We ran GGA-PBEsol on Cu2In2SnSb (space group P-4m2) and found that its calculated Eg is 0.00 eV.
We ran GGA-PBEsol on molybdenum titanium carbide (MoTiC2) (space group P-3m1, no. 164) and found that its mean atomic volume is 10.5 Å³ per atom.